Calculated properties

Q: What does ωB97M-V/SMD//B3LYP-D4 give for the second transition state in the aqueous cleavage of the Si-As bond of SiH2(OH)-AsH2 (a cluster model of arsenic-doped silicon) by water (helped by NH3) (3 further explicit waters, etchant at 1 mol/L, associative path; at this point: Si-As breaks)?
A: The WBI of the Si–As bond to the leaving group is 0.39, the net atomic charge of the silicon centre from intrinsic atomic orbitals is 1.23 e and the net atomic charge of the leaving As from IAO population analysis is -0.57 e.